With ωB97M-V//r2SCAN+rVV10, we obtain for the reaction Ru(chd)(CO)2* + H2 → Ru(chd)(CO)2(H2) (which leaves the surface) on amorphous Si3N4 with 4.3 NH2 and 4.3 NH per nm², carrying the product of Ru(chd)(CO)3 → Ru(chd)(CO)2* + CO (1.16 nm² cell) (remark: not checked against measurements; its edge-sharing tetrahedra may be unusually reactive; one patch of a glass that a learned potential made; the slab has a lower form) an ETS − EIS, with the adsorbed state as initial state (IS) of 0.86 eV, an ETS relative to the separated reactants of 0.62 eV, a reaction energy to the adsorbed products, relative to the separated reactants of -0.01 eV, a reaction energy including product desorption, relative to the separated reactants of 0.72 eV and a reaction energy for desorption of the gaseous product of 0.72 eV.
With DFT (r2SCAN), we obtain for Al3Sc (space group Pm-3m) (L12 structure, in shear on (111) along [11-2], other stresses relaxed) an interatomic distance of the most elongated Al-Sc neighbor pair at 17.5% applied shear strain of 3.194 Å, an interatomic distance of the most elongated Al-Sc neighbor pair at 21% applied shear strain of 3.262 Å, an interatomic distance of the most elongated Al-Sc neighbor pair at 22.8% applied shear strain of 3.296 Å and an interatomic distance of the most elongated Al-Sc neighbor pair at 24.5% applied shear strain of 3.326 Å.
With harmonic transition-state theory on optB88-vdW//rev-vdW-DF2, we obtain for the step with initial state cyclo[CCCH(O)CHCHCH]* and final state CHCHCHCCCHO* on Ru (10-11) (remark: the same calculation in rev-vdW-DF2 missed its lab check on barriers) a log10 k_fwd (s⁻¹) at 200 °C of 5.8, a log10 k_fwd (s⁻¹) at 300 °C of 7.2, a log10 k_fwd (s⁻¹) at 400 °C of 8.2 and a log10(k_−1/s⁻¹), reverse step, T = 300 °C of -0.3.
Calculations on an O atom (bonded to 2 Ga and 1 Zn at 1.84 to 1.96 Å) in amorphous phase of In-Ga-Zn-O with 1:3:2 cation stoichiometry (defect-free, quenched sample 2) with r2SCAN with semicore states (remark: such values missed their lab check; a learned potential made the glass) yield a ¹⁷O quadrupolar coupling constant C_Q of 5.59 MHz.